Computed values

PBEsol gives ordered PbS$_{0.25}$Te$_{0.75}$ [C2/m] (+0.75% uniaxial strain along [010]) a lowest optical phonon at the zone centre (negative if imaginary) of 30.40 cm⁻¹.
r2SCAN gives Pb$_{4}$CGe$_{3}$ [P$\bar{4}$m2] (+3% biaxial strain in the (001) plane, other dimensions held) (remark: without LO-TO splitting) a highest zone-center phonon frequency of 350 cm-1.